DFT (PBEsol) predicts that ordered Sc0.5In0.25Al0.25N (P4mm) (+2.25% (001) biaxial strain) has a strain energy per atom of 11.48 meV per atom and an average in-plane stress (tensile positive) of 7.264 GPa.
DFT (PBEsol) gives ordered Sc2Se1.5S0.5Te (C2) (-2% (010) biaxial strain) a strain energy per atom of 8.392 meV per atom and an average in-plane stress (tensile positive) of -2.735 GPa.
GFN1-xTB (tight binding) predicts that fcc copper (+2% [001] uniaxial strain) has a strain energy per atom of 0.434 meV per atom and a uniaxial stress σ (positive in tension) of 0.582 GPa.
DFT (r2SCAN) predicts that ordered Mg0.4Cd0.4Hg0.2Te (Imm2) (+1.6% (100) biaxial strain) has a strain energy per atom of 3.526 meV per atom and an average in-plane stress (tensile positive) of 1.012 GPa.
r2SCAN+D3(BJ)-ATM gives ordered In0.2Ga0.8P0.6Sb0.4 (R3m) (+3% (0001) biaxial strain) a strain energy per atom of 19.30 meV per atom and an average in-plane stress (tensile positive) of 4.009 GPa.
rev-vdW-DF2 predicts that BaPbI (R-3m) (+3% uniaxial strain along [11-20]) has a strain energy per atom of 2.481 meV per atom and a uniaxial stress σ (positive in tension) of 0.581 GPa.
DFT (LDA) predicts that Bi2O2Se (I4/mmm) (+1% biaxial strain in the (100) plane) has a strain energy per atom of 1.743 meV per atom and an average in-plane stress (tensile positive) of 1.481 GPa.
DFT (PBEsol) gives ordered Mg0.2Hg0.8S0.2Te0.8 (I-4m2) (+1.5% equibiaxial strain in (001), other strain components zero) a strain energy per atom of 4.079 meV per atom and an average in-plane stress (tensile positive) of 1.304 GPa.